First-principles data

| formula | symmetry | case | functional | N(E) within ~0.2 eV of EF [states/eV per atom] | total energy per atom referenced to zero strain [meV/atom] | σ (uniaxial, tension positive) [GPa] |
|---|---|---|---|---|---|---|
| Ti2Ga | P63/mmc | +2% uniaxial strain along [11-20], other dimensions held | PBEsol | 1.193 | 5.076 | 4.761 |